Computed values

Formula, Symmetry, Theory, Electronic DOS in a window of about ±0.2 eV centered on the Fermi energy [states/eV per atom], Spin polarisation in the vicinity of the Fermi level [%], Maximum local spin moment [Bohr magnetons]
Pd5Co, Cmmm, DFT-HSE06, 0.398, -50.12, 2.599